formula  theory  remark  result
gas-phase dissociation Zn(OtBu)2 → Zn(OtBu) + OtBu  PBE0-D3(BJ)//ωB97X-D3(BJ)  not checked against measurements  dissociation energy at 0 K 3.52 eV
the reaction TiCl4* + SiH3* → TiCl3* + SiH3Cl* on Si-terminated TiSi(210) (axes b < c < a)  optB88-vdW//rev-vdW-DF2  this method puts whole depositions too far uphill  ΔE_rxn (species adsorbed separately) 0.11 eV